Computed values

The removal of one surface atom as GeO(g) on dimerized Ge(100)-(2×1) surface with one Cl per dimer atom, after 0.8 O/nm² are adsorbed (1.28 nm² supercell) was studied in rev-vdW-DF2//r²SCAN+rVV10 (remark: not checked against measurements; a rebuilt layer, which a real surface needn't reach; an upper bound), where its removal energy of the most easily removed site found, with surface species providing any ligands equals 2.79 eV.
The removal of one surface atom as SiCl4(g) on 4H-SiC(112̄0), clean before adsorbing 18.6 Cl nm⁻² (1.07 nm² supercell) was studied in RPBE//r²SCAN+rVV10 (remark: not checked against measurements; a rebuilt layer, which a real surface needn't reach; an upper bound), where its removal energy of the most easily removed site found, with surface species providing any ligands equals -2.91 eV.
Within HSE06//r²SCAN+rVV10, the removal of one surface atom as SiCl4(g) on initially clean Si(111)-(2×2) adatom–rest-atom surface after adsorption of 10.4 Cl atoms per nm² (1.53 nm² supercell) (remark: not checked against measurements; a rebuilt layer, which a real surface needn't reach; an upper bound) is found to have a removal energy of the most easily removed site found, with surface species providing any ligands of 0.47 eV.
Within rev-vdW-DF2//r²SCAN+rVV10, the removal of one surface atom as GaBr3(g) on GaN(101̄0) with one OH on each top Ga and one H on each top N, after 6.1 OH per nm² are replaced by Br (0.99 nm² supercell) (remark: not checked against measurements; an upper bound) is found to have a removal energy of the most easily removed site found, with surface species providing any ligands of 4.37 eV.
Within r²SCAN+rVV10, the removal of one surface atom as RhO2(g) on Rh(111) surface carrying 12.1 adsorbed oxygen atoms per nm², with no termination before adsorption (0.75 nm² supercell) (remark: not checked against measurements; a rebuilt layer, which a real surface needn't reach; an upper bound; r2SCAN+rVV10's magnetism here may be an artefact) is found to have a removal energy of the most easily removed site found, with surface species providing any ligands of 6.57 eV.
Within rev-vdW-DF2//r²SCAN+rVV10, the removal of one surface atom as CH2(g) on diamond(100)-(2×1):H (one H on each dimer atom) with 1.0 HCl/nm² adsorbed (1.01 nm² supercell) (remark: not checked against measurements; a rebuilt layer, which a real surface needn't reach; an upper bound) is found to have a removal energy of the most easily removed site found, with surface species providing any ligands of 5.97 eV.